LAK predicts that O interstitial in a TiN(001)/monoclinic ZrO₂(010)/TiN(001) stack (4.1 angstrom beneath interface no. 1 within the electrode, 9.2×10¹³ per square centimetre) (remark: one site in one model; the defect moves or rebonds away from this site; only metastable here; only its sign was checked against measurements) has an electron barrier shift (positive for an increase in effective work function) of 0.02 eV.
HSE06 predicts that interstitial O in a stack of orthorhombic Hf0.5Zr0.5O2 between TiN(111) electrodes (2.6 angstrom beneath interface no. 1 within the electrode, 6.3×10¹³ per square centimetre) (remark: one site in one model; only metastable here; the oxide holds a little charge at the Fermi level; run without spin; only its sign was checked against measurements) has an electron barrier shift (positive for an increase in effective work function) of -0.01 eV.
PBEsol predicts that N on O's site in a stack of amorphous Ta2O5 between TiN(001) electrodes with 5.2 more O per nm² (2.0 Å from the electrode's outer plane at interface 1, at a site bonded to 1 Ta + 1 Ti, 8.6×10¹³ per cm²) (remark: one site in one model; only its sign was checked against measurements) has an electron barrier shift (positive for an increase in effective work function) of 0.08 eV.
LAK gives H replacing O in amorphous Al₂O₃ between molybdenum (110) electrodes (interface #1, 0.9 Å from the electrode's outermost atomic layer, first shell of 1 Al and 3 Mo, 8.9×10¹³/cm²) (remark: one site in one model; the defect moves or rebonds away from this site; includes a wider rearrangement of the stack; another form of the defect shifts it differently; only its sign was checked against measurements) an electron barrier shift (positive for an increase in effective work function) of -0.11 eV.
LAK predicts that interstitial H in a TaN(001)/a-HfO₂/TaN(001) stack (2.1 Å from the outermost atomic plane of the electrode at interface 1, 8.0×10¹³ cm⁻²) (remark: one site in one model; another form of the defect shifts it differently; only its sign was checked against measurements) has an electron barrier shift (positive for an increase in effective work function) of 0.11 eV.
PBEsol gives Si at Hf's lattice site in an m-HfO₂(010) stack between TiN(001) electrodes, excess O 3.7 nm⁻² (site in the monoclinic-phase HfO₂ film with 6 O bonds, 3.6 Å from the electrode's outermost plane at interface 1, 9.4×10¹³ cm⁻²) (remark: one site in one model; includes a wider rearrangement of the stack; only its sign was checked against measurements) an electron barrier shift (positive for an increase in effective work function) of -0.10 eV.
r2SCAN predicts that Al on W's site in a stack of monoclinic HfO2(010) between W(110) electrodes with 5.6 more O per nm² (in the electrode's outer plane at interface 1, at a site bonded to 1 O + 10 W, 9.4×10¹³ per cm²) (remark: one site in one model; only its sign was checked against measurements) has an electron barrier shift (positive for an increase in effective work function) of -0.01 eV.
LAK predicts that Al replacing Hf in amorphous HfO₂ between platinum (111) electrodes (in amorphous HfO₂, 3.1 Å from the outermost electrode layer at interface 1, site with 6 O nearest neighbours, areal density 9.9×10¹³ cm⁻²) (remark: one site in one model; run without spin; only its sign was checked against measurements) has an electron barrier shift (positive for an increase in effective work function) of 0.17 eV.
LAK gives a Ta vacancy in a stack of amorphous Al2O3 between TaN(001) electrodes with 4.8 more O per nm² (in the electrode's outer plane at interface 1, at a site bonded to 5 N + 1 O, 8.0×10¹³ per cm²) (remark: one site in one model; only its sign was checked against measurements) an electron barrier shift (positive for an increase in effective work function) of 0.23 eV.
PBEsol predicts that interstitial O in a stack of amorphous HfO2 and amorphous SiO2 between TiN(001) electrodes with 1.7 more O per nm² (2.0 Å from the electrode's outer plane at interface 1 (with the amorphous HfO2), 8.6×10¹³ per cm²) (remark: one site in one model; the defect moves or rebonds away from this site; includes a wider rearrangement of the stack; only its sign was checked against measurements) has an electron barrier shift (positive for an increase in effective work function) of 0.34 eV.
HSE06 predicts that a vacancy on an N site in a TiN(001)/a-SiO₂/TiN(001) stack enriched by 1.7 O atoms per square nanometre (topmost electrode plane facing the oxide at interface 1, 5 Ti ligands, N_s = 8.6×10¹³ cm⁻²) (remark: one site in one model; only its sign was checked against measurements) has an electron barrier shift (positive for an increase in effective work function) of -0.02 eV.
r2SCAN gives Si_Hf in an amorphous-HfO₂ stack with Ti₃AlC(001) electrodes on both sides (3.2 Å from the electrode's outer plane at interface 1, in the amorphous HfO2, at a site bonded to 1 Al + 5 O, 7.2×10¹³ per cm²) (remark: one site in one model; another form of the defect shifts it differently; the oxide holds a little charge at the Fermi level; only its sign was checked against measurements) an electron barrier shift (positive for an increase in effective work function) of -0.25 eV.